Simulation summary

Zn₂Ba (space group P6/mmm, No. 191) by isotropic Eliashberg theory in PBEsol → superconducting critical temperature T_c from the isotropic Eliashberg equations 1.3 K
Li2BaMg2Si2 (space group R-3m) by isotropic Eliashberg theory in PBEsol → superconducting critical temperature T_c from the isotropic Eliashberg equations 0.0 K
PtYP (space group P6̄m2, No. 187) by isotropic Eliashberg theory in PBEsol → superconducting critical temperature T_c from the isotropic Eliashberg equations 0.6 K
Al₂PtLi (space group Fm3̄m, No. 225) by isotropic Eliashberg theory in PBEsol → superconducting critical temperature T_c from the isotropic Eliashberg equations 0.0 K
BiIn₄AgNa (space group P4/mmm, No. 123) by isotropic Eliashberg theory in PBEsol → superconducting critical temperature T_c from the isotropic Eliashberg equations 3.3 K
NbTi₂As (space group P4₂/mmc, No. 131) by isotropic Eliashberg theory in PBEsol → superconducting critical temperature T_c from the isotropic Eliashberg equations 16.4 K
IrRhBaAs₂ (space group I4̄m2, No. 119) by isotropic Eliashberg theory in PBEsol → superconducting critical temperature T_c from the isotropic Eliashberg equations 1.2 K
D019 Rh₃Mo (space group P6₃/mmc, No. 194) by isotropic Eliashberg theory in PBEsol → superconducting critical temperature T_c from the isotropic Eliashberg equations 0.6 K
RhRuTc₆ (space group P6̄m2, No. 187) by isotropic Eliashberg theory in PBEsol → superconducting critical temperature T_c from the isotropic Eliashberg equations 5.3 K
ScMg2Zr2 (space group I4/mmm) by isotropic Eliashberg theory in PBEsol → superconducting critical temperature T_c from the isotropic Eliashberg equations 0.9 K
K2LiPb6 (space group P-3m1) by isotropic Eliashberg theory in PBEsol → superconducting critical temperature T_c from the isotropic Eliashberg equations 0.7 K
CaBa₂Si (space group P4/nmm, No. 129) by isotropic Eliashberg theory in PBEsol → superconducting critical temperature T_c from the isotropic Eliashberg equations 0.0 K
BiPbRhBa (space group Cmcm, No. 63) by isotropic Eliashberg theory in PBEsol → superconducting critical temperature T_c from the isotropic Eliashberg equations 0.7 K
BeLa (space group P6₃/mmc, No. 194) by isotropic Eliashberg theory in PBEsol → superconducting critical temperature T_c from the isotropic Eliashberg equations 0.2 K
AlZnHf (space group Imma, No. 74) by isotropic Eliashberg theory in PBEsol → superconducting critical temperature T_c from the isotropic Eliashberg equations 0.0 K
MoTc2Al (space group Fm-3m) by isotropic Eliashberg theory in PBEsol → superconducting critical temperature T_c from the isotropic Eliashberg equations 1.4 K
PbHgLi₂ (space group Fm3̄m, No. 225) by isotropic Eliashberg theory in PBEsol → superconducting critical temperature T_c from the isotropic Eliashberg equations 2.6 K
Li2PdPb (space group F-43m) by isotropic Eliashberg theory in PBEsol → superconducting critical temperature T_c from the isotropic Eliashberg equations 0.4 K
HgMgBa (space group P4/nmm, No. 129) by isotropic Eliashberg theory in PBEsol → superconducting critical temperature T_c from the isotropic Eliashberg equations 0.3 K
ThTc2 (space group P63/mmc) by isotropic Eliashberg theory in PBEsol → superconducting critical temperature T_c from the isotropic Eliashberg equations 2.4 K [experiment: superconducting temperature = 5.3 K (C-14)]
CuAc₂ (space group I4/mmm, No. 139) by isotropic Eliashberg theory in PBEsol → superconducting critical temperature T_c from the isotropic Eliashberg equations 4.7 K
Sn₂La₅Ca (space group I4/mmm, No. 139) by isotropic Eliashberg theory in PBEsol → superconducting critical temperature T_c from the isotropic Eliashberg equations 3.5 K
Sc₃BN (space group P3m1, No. 156) by isotropic Eliashberg theory in PBEsol → superconducting critical temperature T_c from the isotropic Eliashberg equations 2.6 K
Rh₆YSi₃P (space group P6̄m2, No. 187) by isotropic Eliashberg theory in PBEsol → superconducting critical temperature T_c from the isotropic Eliashberg equations 0.0 K
ZnMo₂Ta₂Ti₃ (space group P4/mmm, No. 123) by isotropic Eliashberg theory in PBEsol → superconducting critical temperature T_c from the isotropic Eliashberg equations 9.5 K
Pt₂YKAs₂ (space group P6₃/mmc, No. 194) by isotropic Eliashberg theory in PBEsol → superconducting critical temperature T_c from the isotropic Eliashberg equations 5.8 K
ThPd5 (space group Cmmm) by isotropic Eliashberg theory in PBEsol → superconducting critical temperature T_c from the isotropic Eliashberg equations 0.0 K
TcP (space group Pnma, No. 62) by isotropic Eliashberg theory in PBEsol → superconducting critical temperature T_c from the isotropic Eliashberg equations 2.7 K
AlNb₆Te (space group F4₁32, No. 210) by isotropic Eliashberg theory in r²SCAN → superconducting critical temperature T_c from the isotropic Eliashberg equations 11.8 K
Rh₂LaCaP₂ (space group Imm2, No. 44) by isotropic Eliashberg theory in PBEsol → superconducting critical temperature T_c from the isotropic Eliashberg equations 7.0 K
GaNi (space group P6/mmm, No. 191) by isotropic Eliashberg theory in PBEsol → superconducting critical temperature T_c from the isotropic Eliashberg equations 0.0 K
SrAcTl2 (space group Amm2) by isotropic Eliashberg theory in PBEsol → superconducting critical temperature T_c from the isotropic Eliashberg equations 1.8 K